Simulation summary

gas-phase reaction Zn(nPr)2 → Zn(nPr) + nPr
functional: a collision-limit estimate on r2SCAN-D4//PBE0-D3(BJ)
remark: not checked against measurements
upper bound on log10(k∞/s⁻¹) at 200 °C: -8.0
upper bound on log10(k∞/s⁻¹) at 300 °C: -3.0
upper bound on log10(k∞/s⁻¹) at 400 °C: 0.5

gas-phase reaction [TaBr5]2 → 2 TaBr5
functional: a collision-limit estimate on PBE0-D3(BJ)
remark: not checked against measurements; at the collision or kT/h limit
upper bound on log10(k∞/s⁻¹) at 200 °C: 13.0
upper bound on log10(k∞/s⁻¹) at 300 °C: 13.1

gas-phase reaction BiMe2(hmds) → BiMe2 + hmds, hmds: bis(trimethylsilyl)amido
functional: a collision-limit estimate on ωB97M-V//PBE0-D3(BJ)
remark: not checked against measurements
upper bound on log10(k∞/s⁻¹) at 200 °C: -6.8
upper bound on log10(k∞/s⁻¹) at 300 °C: -2.0
upper bound on log10(k∞/s⁻¹) at 400 °C: 1.3

gas-phase reaction Zr(CH2tBu)(NMe2)3 → Zr(NMe2)3 + CH2tBu
functional: a collision-limit estimate on CCSD(T)//PBE0-D3(BJ)
remark: not checked against measurements
upper bound on log10(k∞/s⁻¹) at 200 °C: -12.4
upper bound on log10(k∞/s⁻¹) at 300 °C: -6.7
upper bound on log10(k∞/s⁻¹) at 400 °C: -2.7

gas-phase reaction WOCl4(NCMe) → WOCl4 + MeCN, NCMe: acetonitrile
functional: a collision-limit estimate on PBE0-D3(BJ)
remark: not checked against measurements
upper bound on log10(k∞/s⁻¹) at 200 °C: 10.1
upper bound on log10(k∞/s⁻¹) at 300 °C: 11.2
upper bound on log10(k∞/s⁻¹) at 400 °C: 12.0

the gas-phase reaction SeMe(NEtMe) → SeMe + NEtMe
functional: a collision-limit estimate on ωB97M-V//PBE0-D3(BJ)
remark: not checked against measurements
upper bound on log10(k∞/s⁻¹) at 200 °C: -2.4
upper bound on log10(k∞/s⁻¹) at 300 °C: 1.3
upper bound on log10(k∞/s⁻¹) at 400 °C: 3.9

gas-phase reaction Co(dmamp)2 → Co(dmamp) + dmamp, dmamp: 1-dimethylamino-2-methyl-2-propoxo
functional: a collision-limit estimate on PBE0-D3(BJ)
remark: not checked against measurements
upper bound on log10(k∞/s⁻¹) at 200 °C: -26.4
upper bound on log10(k∞/s⁻¹) at 300 °C: -17.8
upper bound on log10(k∞/s⁻¹) at 400 °C: -11.8

gas-phase reaction Rh(CO)3 → Rh(CO)2 + CO
functional: a collision-limit estimate on CCSD(T)//PBE0-D3(BJ)
remark: not checked against measurements
upper bound on log10(k∞/s⁻¹) at 200 °C: 3.1
upper bound on log10(k∞/s⁻¹) at 300 °C: 5.6
upper bound on log10(k∞/s⁻¹) at 400 °C: 7.4